With r2SCAN, we obtain for S on P's site next to a vacancy of In in zinc-blende InP (F-43m) (charge -2) (remark: such values missed their lab check, which had only other elements; one k-point can split like atoms by about 0.3 eV) an initial-state chemical shift of the P 2p binding energy with respect to the defect-free host, averaged over 3 atoms located 2.9 Å from the center of the defect of -1.00 eV, an initial-state chemical shift of the In 3d binding energy with respect to the defect-free host, averaged over 3 atoms located 3.2 Å from the center of the defect of -0.13 eV, an initial-state chemical shift of the In 3d binding energy with respect to the defect-free host, averaged over 2 atoms located 4.2 Å from the center of the defect of -0.61 eV, an initial-state chemical shift of the In 3d binding energy with respect to the defect-free host, averaged over 4 atoms located 4.3 Å from the center of the defect of -0.61 eV and an initial-state chemical shift of the In 3d binding energy with respect to the defect-free host, averaged over 3 atoms located 5.1 Å from the center of the defect of -0.64 eV.